Calculations on the gas-phase DEA reaction In(O)H + e⁻ → InH⁻ + O with B2GP-PLYP-D3(BJ)//ωB97X-D3(BJ) (remark: not checked against measurements) yield a thermodynamic energy threshold E_thr at 0 K of 3.19 eV.

With RPBE//r2SCAN+rVV10, we obtain for the reaction GaH(g) → GaH* (adsorption of a growth species) on AlN(0001)-(2×2):H with N adatoms (A = 1.00 nm² per surface cell) (remark: not checked against measurements; a bond of the slab itself opens) an E_ads (negative for exothermic adsorption) of -1.26 eV.

With ωB97M-V with measured sublimation enthalpies and rev-vdW-DF2's formation energy of the solid, we obtain for the reaction 1/2 Co2(CO)8(g) + 6 SiH2Cl2(g) → CoSi2(s) + 4 SiHCl3(g) + 4 CO(g) + 4 H2(g) (remark: this method missed its lab check) a ΔH_rxn(298 K) of -1.54 eV.

Calculations on a substitutional Co impurity at the Ga site in InGaZnO4 [#10] (Ga and Zn ordered in rows, charge 0, spin 2, about Cs symmetry, nucleus: O with 1 Co at 1.87 Å, 1 Ga at 1.89 Å and 1 Zn at 2.01 Å, 1.87 Å from the atom with the most spin, mean of 2 alike) with HSE06 yield a Fermi contact hyperfine coupling a_iso of ¹⁷O of -16.6 MHz, a uniaxial hyperfine constant b of the oxygen-17 nucleus (A∥ = a + 2b) of -3.33 MHz, a ¹⁷O nuclear quadrupole coupling e²Qq/h of 4.58 MHz, an asymmetry parameter η of 0.37, a spin density integrated over the atom's Voronoi cell of 0.190 electrons and a PAW-sphere s spin population of the atom of 0.009 electrons.

With DD-PBE0 on HSE06 geometries, we obtain for a defect pair of an Au substitutional and a C interstitial in diamond cubic Si (charge 0, spin 3/2, about Cs symmetry, nucleus: Si with 1 C at 1.83 Å, 3 Si at 2.32 to 2.50 Å and 1 Au at 2.48 Å, 1.83 Å from the atom with the most spin) (remark: a state with opposed spins is lower; the ground state is unsure) a spin density integrated over the atom's Voronoi cell of 0.146 electrons.

With RPBE, we obtain for Cl at the asymmetric 35.4° grain boundary (1 -4 1)/(-11 -4 5) (Σ27) in L12 Al3Sc (lowest-energy solute arrangement identified, 1.88 per nm²) (remark: not checked against measurements; the solute changed the boundary's structure; a lower structure may exist) a mean segregation energy per solute atom (segregated state minus most stable site in bulk Al3Sc) of -4.21 eV.

Calculations on a C interstitial in β-Si3N4 (net charge +4 e) with r²SCAN yield a N Bader charge (mean of 4 atoms, 3.0 Å from defect centre) of -2.29 e.

Calculations on gaseous OF⁻ (singlet, anion of: oxygen monofluoride) with ωB97X-D3(BJ) yield a q_Hirshfeld(O) of -0.66 e and a q_Hirshfeld(F) of -0.34 e.

Calculations on AlH2F adsorbed on the Ir(111) surface with RPBE//rev-vdW-DF2 (remark: the same calculation in rev-vdW-DF2 missed its lab check; a bond is so stretched that an adsorbate may be little more than its pieces) yield an adsorption energy ΔE_ads (exothermic negative) of -3.45 eV and a formation energy w.r.t. Al(s) + HF(g) + H2(g) of -3.86 eV.

With rev-vdW-DF2, we obtain for cyclo[C(CHCH2)CHCHCHCHCH] adsorbed on Ru(0001) (remark: this method missed its lab check) an adsorption energy ΔE_ads (exothermic negative) of -3.76 eV and a ΔE_form (ref. CH4(g) and H2(g)) of 5.15 eV.

With harmonic transition-state theory on r2SCAN+rVV10//rev-vdW-DF2, we obtain for the reaction MoF* + H* → Mo* + HF* on Si-terminated hexagonal MoSi2(10-11) (remark: the same calculation in rev-vdW-DF2 missed its lab check on barriers; the saddle is only one stage's, and another may be higher; DFT didn't follow the whole path) a 200 °C forward rate constant per site at unit coverages, log10(k/s⁻¹) of -13.0, a 300 °C forward rate constant per site at unit coverages, log10(k/s⁻¹) of -8.1, a 400 °C forward rate constant per site at unit coverages, log10(k/s⁻¹) of -4.7 and a log10 of the site-normalized backward rate constant in s⁻¹ at unit coverages, 300 °C of 12.3.

Calculations on a free-standing (100) film of 6 cation layers cut from body-centred tetragonal (P42/mnm) GaN (indices in the a, b, c = 5.5, 5.5, 3.2 Å setting, adsorbate-free) with one-shot HSE06 on r2SCAN+rVV10 orbitals and geometries (remark: this method missed its lab check; the k-mesh can miss a band edge) yield a bulk-referenced ionization potential (average of the two surfaces) of 6.48 eV.

With HSE06 on r2SCAN+rVV10 geometries, we obtain for the 180° domain wall on (100) in polar orthorhombic (Pca21) ZrO2 (with the tetragonal pattern reversed and the polar layers in register, strained across the polar axis by 0% along a and -3% along b) (remark: not checked against measurements) a theoretical E_gap (of a single domain, on the supercell's k-mesh) of 5.44 eV, a theoretical E_gap (with the walls, on the supercell's k-mesh) of 5.28 eV, a valence band edge relative to the single-domain value of 0.11 eV and an E_c − E_c(single domain) of -0.05 eV.

Calculations on an In atom (bonded to 6 O; 3.92 Å from the defect) at an O vacancy holding one H (charge +1; as H on metal; the missing O was bonded to 3 In and 1 Zn; nearest metals Zn at 1.9 Å, In at 2.1 Å, In at 2.2 Å, In at 2.4 Å and In at 3.6 Å) in non-crystalline In–Ga–Zn oxide with [In]:[Ga]:[Zn] = 4:1:1 with r²SCAN (remark: such values missed their lab check, which had only other elements; a learned potential made the glass) yield a quadrupole coupling constant C_Q of ¹¹⁵In of 146 MHz and an electric field gradient asymmetry parameter of 0.78.

With RPBE//PBE0-D3(BJ), we obtain for the gas-phase reaction AlH2Br → AlBr + H2 (remark: not checked against measurements) a heat of reaction, ΔH, at 298 K of 48.2 kJ mol⁻¹.

Calculations on the reaction O-[C6H15Si]* + MoO2Cl2 → O-MoOCl2(O[C6H15Si])* at a full inhibitor layer of butyl(dimethylamino)dimethylsilane (bound by SiMe2(nBu)(NMe2) + H* → SiC6H15* + C2H7N; 2.7 per nm²), less one molecule per cell, on a-Al2O3 (7.2 OH/nm²) (A = 1.11 nm² per cell) with HSE06-D3(BJ)//r2SCAN+rVV10 (remark: not checked against measurements; an unconfirmed saddle; one patch of a glass that a learned potential made; the reference layer relaxed to a lower form; the slab has a lower form) yield a ΔE_TS (vs. separated reactants) of 0.15 eV and a ΔE‡ (from the adsorbed state) of 1.31 eV.

Calculations on an isolated pair of neutral Kr and Re atoms (lowest electronic state found, the interaction energy over the bare nuclei's repulsion) with scalar-relativistic r2SCAN (remark: not checked against measurements; lacks spin-orbit coupling, which matters here) yield a V(r)/[Z₁Z₂e²/(4πε₀r)] at a separation of 1.8 Å of 0.000409, a V(r)/[Z₁Z₂e²/(4πε₀r)] at a separation of 2 Å of 0.000229, a V(r)/[Z₁Z₂e²/(4πε₀r)] at a separation of 2.2 Å of 0.000127, a V(r)/[Z₁Z₂e²/(4πε₀r)] at a separation of 2.4 Å of 7.46e-05, a V(r)/[Z₁Z₂e²/(4πε₀r)] at a separation of 2.6 Å of 4.58e-05 and a V(r)/[Z₁Z₂e²/(4πε₀r)] at a separation of 2.8 Å of 2.88e-05.

Calculations on Ta–ligand bond scission in Ta(CH3C(CH2)CH3)F4* giving TaF4* + CH3C(CH2)CH3* over Al-terminated Al3Ta(110) with harmonic transition-state theory on rev-vdW-DF2 (remark: this method missed its lab check on barriers; the barrier may be too low, as DFT didn't follow the whole path) yield a log10 of the rate constant of the forward reaction in s⁻¹ at 200 °C of 4.5, a log10 of the rate constant of the forward reaction in s⁻¹ at 300 °C of 6.0, a log10 of the rate constant of the forward reaction in s⁻¹ at 400 °C of 7.1 and a log10 of the site-normalized backward rate constant in s⁻¹ at unit coverages, 300 °C of 4.4.

Calculations on the aqueous conversion of [Hf(C6H6O7)(H2O)5]²⁺ (dodecahedral, singlet, ligand bound by 1 alcohol OH and 2 carboxyl O, protonated at carboxyl O and coordinated alcohol O) to [Hf(C6H6O7)(H2O)6]²⁺ (dodecahedral, singlet, ligand bound by 1 alcohol O and 1 carboxyl O, protonated at carboxyl O ×2) (balanced by liquid water; ligand, in any protonation state: citrate) with PBE0-D3(BJ)/SMD//B3LYP-D4 with no outer waters (remark: not checked against measurements) yield a standard Gibbs free energy change at 25 °C of 26.8 kJ mol⁻¹.

With transition-state theory on ωB97M-V//PBE0-D3(BJ) with Lindemann falloff, we obtain for the gas-phase reaction Al(CH3CH(CH2)CH3)2I → Al(CH3CH(CH2)CH3)(CH3)I + CH3CHCH2 (remark: this method missed its lab check on main-group rates) a log10 k (s⁻¹) at 300 °C in 100 Pa N2 of -0.7.

Calculations on LaNiIn4 [#63] (r²SCAN geometry, a < c < b setting) with LAK yield a Fermi velocity averaged over the Fermi surface of 6.90 ×10⁵ m/s.

Calculations on the band of the Hf-Cl stretch of Cl bonded to Hf (mixed with the skeletal bend at Hf bonded to three Cl and three O; skeletal bend at Hf bonded to Cl and six O; one mode per cell) at the reacting site before the step O-H* + O-HfCl3* → (O)2HfCl2* + HCl (earlier: HfCl4 binds at O-H and loses Cl as HCl) on hydroxylated m-HfO2(-111) surface (OH coverage: 2.3 nm⁻² terminal, 2.3 nm⁻² bridging) (in-plane cell area of 1.3 nm²) with rev-vdW-DF2 (remark: not checked against measurements; less sure, as it couples to atoms that were held) yield an infrared band strength per cell for out-of-plane polarisation of 15 km/mol.

Calculations on the aqueous cleavage of the Ge-Ge bond of GeH2(GeH3)-GeH3 (a cluster model of germanium) by water (3 further explicit waters, in pure water, direct path with no adduct) with ωB97M-V/SMD//B3LYP-D4 (remark: this method missed its lab check; no saddle was found, so a constrained structure stands in for it) yield an electronic energy of the first transition state relative to the separated reactants (Ge-O forms and Ge-Ge breaks) of 132.0 kJ/mol.

Calculations on the etch reaction CdF2(s) + Hhfac(g) → CdF(hfac)(g) + HF(g) of CdF2(s) [Fm-3m] with ωB97M-V//r2SCAN+rVV10 (remark: only r2SCAN+rVV10 has a lab check's verdict) yield an overall reaction energy per atom removed of 2.70 eV.

Calculations on an I atom (bonded to Ti, and to 2 Ru of the surface; one of 3 alike) of intact adsorbed TiI4 on clean RuAl(110) (adsorbed at an areal density of 1.00/nm²) with r2SCAN ΔSCF on r2SCAN+rVV10 geometries (remark: not checked against measurements; partly dissociated, with a bond stretched by over 18%; at best metastable, as a reacted form is lower) yield a core-level I 3d5/2 binding-energy shift (relative to I bonded to Ti in gaseous titanium tetraiodide, after adding the adsorbate-free surface's work function) of -1.46 eV, an initial-state part of the I 3d5/2 shift (relative to I bonded to Ti in gaseous titanium tetraiodide, after adding the adsorbate-free surface's work function) of 0.84 eV and a final-state (screening) part of the I 3d5/2 shift (relative to I bonded to Ti in gaseous titanium tetraiodide, after adding the adsorbate-free surface's work function) of -2.30 eV.

With PBE0-D3(BJ)//ωB97X-D3(BJ), we obtain for the gas-phase dissociation SnClI3 → SnClI2 + I (remark: not checked against measurements) a bond dissociation energy D_0 of 2.30 eV.

Calculations on the initial uptake of HfCl4 after the inhibitor iodoethane (100 Pa; a full layer wherever it stays) on clean Ru(0001) vs. amorphous HfO2 with 6.7 OH/nm² (at 10 Pa precursor) with transition-state theory on r2SCAN+rVV10 (no better than guessing on published processes) (remark: this method missed its lab check on sticking probabilities; first steps on ideal surfaces, not a film's selectivity; one patch of a glass that a learned potential made; the limits are for a further step that takes 1 s or no time; this approach missed its lab check on selectivity; uptake on HfO2 may be too high; uptake on Ru(0001) may be too high) yield a lower limit of the common logarithm of the Ru(0001)-to-HfO2 uptake-rate ratio at 250 °C of -10.7, a lower limit of the common logarithm of the Ru(0001)-to-HfO2 uptake-rate ratio at 350 °C of -11.1, an upper bound of log_10(r_Ru(0001)/r_HfO2), r = uptake rate, at 250 °C of -8.6 and an upper bound of log_10(r_Ru(0001)/r_HfO2), r = uptake rate, at 350 °C of -7.3.

With ωB97M-V/C-PCM//B3LYP-D4, we obtain for the aqueous cleavage of the Ga-O bond of Ga(OH)2(H2O)-OZn(OH)(H2O)2 (a cluster model of an oxide of In, Ga, Zn or Sn, such as IGZO or ITO) by oxalic acid (3 further explicit waters, etchant at 1 mol/L, a path on which the metal first binds the new group) (remark: this method missed its lab check; no saddle was found, so a constrained structure stands in for it; includes the metal's uptake of water; the metal may hold too few waters; forms with a further bridge, which can be much lower, were left out) a ΔG(separated reactants → transition state 2) for forming the Ga–O bond at 25 °C of -24.9 kJ mol⁻¹ and a ΔG(isolated reactants → Ga–O cleavage TS4) at 25 °C of -27.5 kJ mol⁻¹.

Calculations on the Al–Tc pair (neutral atoms, isolated) (lowest-energy electronic solution found, vs. two non-interacting atoms) with scalar-relativistic r2SCAN (remark: not checked against measurements; r2SCAN's free Tc atom has a configuration that isn't the lowest in CCSD(T)) yield an interatomic potential at 0.9 Å of 152.8 eV, an interatomic potential at 1 Å of 97.91 eV, an interatomic potential at 1.1 Å of 62.42 eV, an interatomic potential at 1.2 Å of 39.79 eV, an interatomic potential at 1.3 Å of 25.09 eV and an interatomic potential at 1.4 Å of 15.70 eV.

Calculations on a Zn atom (bonded to 4 O; 3.95 Å from the defect) at interstitial H (charge +1; as a hydroxyl; nearest metals Zn at 2.3 Å, In at 2.6 Å, In at 2.8 Å, Ga at 2.8 Å and Zn at 3.3 Å) in non-crystalline In–Ga–Zn oxide with [In]:[Ga]:[Zn] = 1:1:2 with HSE06 on r2SCAN geometries (remark: such values missed their lab check; a learned potential made the glass) yield a nuclear quadrupole coupling constant C_Q of ⁶⁷Zn of 21.2 MHz.

Calculations on the reaction Ti(NMe2)4 → Ti(NMe2)3* + NMe2* (dissociative adsorption) on bare W(110) surface (A = 1.13 nm² per surface cell) with rev-vdW-DF2//r2SCAN+rVV10 (remark: not checked against measurements) yield an adsorption energy of the reactant before it reacts (negative values mean binding) of -3.28 eV, an E_rxn (product vs. separated reactants) of -2.97 eV and a reaction energy at the most stable site found, from separated reactants to product of -3.79 eV.

Calculations on the band of the symmetric Si-O stretch of OH bonded to Si (mixed with the Si-O stretch of OH bonded to Si; motion of the slab's own bonds; one mode per cell) on amorphous SiO2 with a surface OH density of 4.1 nm⁻² (in-plane cell area of 1.5 nm²) with r2SCAN+rVV10 (remark: such values missed their lab check in r2SCAN+rVV10; one small patch, and a learned potential made the glass) yield a harmonic frequency ω of 904 cm-1.